Calculated properties

The Al$_{\mathrm{Y}}$-Al$_{\mathrm{Y}}$ associate in cubic yttrium(III) oxide (Ia$\bar{3}$, no. 206) (charge -1, spin 1/2, on the Y site with 6 O at a mean 2.28 Å and the Y site with 6 O at a mean 2.28 Å, about C1 symmetry, nucleus: Y with 6 O at 2.23 to 2.39 Å, 3.76 Å from the atom with the most spin) was studied in PBEsol on HSE06 geometries (remark: hardly checked against measurements for such a metal; the orbital term is left out, and may be large; the isotropic part lacks core polarization), where its isotropic ⁸⁹Y hyperfine coupling a equals -41.6 MHz and its axial ⁸⁹Y hyperfine coupling b (A∥ = a + 2b) equals -3.64 MHz.